DFT results

the elementary step SiH2OC(CH3)(CHC(CH3)(O))(ads) → acac(ads) + SiH2(ads) on the Ru(10-11) surface (acac: acetylacetonate) was studied in rev-vdW-DF2 (remark: the barrier may be too low, as DFT didn't follow the whole path), where its E_ZPE(TS) − E_ZPE(IS) equals -0.03 eV.
an oxygen vacancy close to the interface between amorphous SiO2 and (-201) β-Ga2O3 (0.4 Å into the amorphous SiO2 from interface 1, total charge 0, reaction: the O vacancy + H2 → 2 H on its cations) was studied in DFT-r2SCAN (remark: one path at one site in one model; only H's modes are counted, with one too many at the saddle; not checked against measurements), where its ΔZPE of the forward barrier for H equals 0.039 eV, its zero-point energy of the transition state minus that of the reactant state, with deuterium equals 0.028 eV, its ZPVE correction to the reverse reaction barrier with H equals -0.045 eV, its zero-point energy correction to the reverse barrier for deuterium equals -0.032 eV, its zero-point vibrational energy (ZPVE) correction to the energy of reaction, with H equals 0.084 eV and its ZPE(final state) − ZPE(initial state), D isotope equals 0.059 eV.
Within DFT-r2SCAN, a germanium dangling bond with two Si back-bonds and one Ge back-bond near the SiO2/Si0.5Ge0.5(001) interface, Si0.5Ge0.5 relaxed (0.5 Å into the Si0.5Ge0.5 from interface 2, total charge 0, reaction: Ge-H → bare Ge + H in a nearby bond) (remark: one path at one site in one model; more than one step, with one saddle converged; the products have a lower arrangement; only H's modes are counted; the same calculation in HSE06 missed its lab check) is found to have a ΔZPE of the forward barrier for H of -0.059 eV, a zero-point energy of the transition state minus that of the reactant state, with deuterium of -0.042 eV, a ZPVE correction to the reverse reaction barrier with H of -0.033 eV, a zero-point energy correction to the reverse barrier for deuterium of -0.024 eV, a zero-point vibrational energy (ZPVE) correction to the energy of reaction, with H of -0.026 eV and a ZPE(final state) − ZPE(initial state), D isotope of -0.018 eV.
an O dangling bond (backed by one Si) near the interface of SiO2 on the polar faces of 4H-SiC (3.3 Å into the amorphous SiO2 from interface 1, the Si face, (0001), of 4H-SiC against SiO2, total charge +1, reaction: among the atoms of O-H + H on an anion, a step that breaks Si-C, O-H and O-H and forms C-H and O-H) was studied in DFT-r2SCAN (remark: one path at one site in one model; a more direct path may be much lower; an end point may not be fully relaxed; more than one step, with one saddle converged; the path dips below its end; only H's modes are counted; the same calculation in HSE06 missed its lab check), where its ΔZPE of the forward barrier for H equals -0.155 eV, its zero-point energy of the transition state minus that of the reactant state, with deuterium equals -0.110 eV, its ZPVE correction to the reverse reaction barrier with H equals -0.159 eV, its zero-point energy correction to the reverse barrier for deuterium equals -0.113 eV, its zero-point vibrational energy (ZPVE) correction to the energy of reaction, with H equals 0.004 eV and its ZPE(final state) − ZPE(initial state), D isotope equals 0.003 eV.